DFT results

According to GFN1-xTB (tight binding), GeSi₅ (P3m1) ((0001) plane strained biaxially by +2.25%, remaining dimensions unchanged) has an energy relative to the unstrained cell of 12.94 meV/atom and a mean in-plane stress, positive in tension of 3.826 GPa.

According to revPBE, CoFeB₂ (Pmn2₁) ((010) plane strained biaxially by -1.5%, remaining dimensions unchanged) has a density of states within about 0.2 eV of the Fermi level of 0.566 states/eV per atom, a spin polarisation near the Fermi level of -65.27 %, a largest spin moment on one atom of 1.233 μB, an energy relative to the unstrained cell of 7.488 meV/atom and a mean in-plane stress, positive in tension of -10.48 GPa.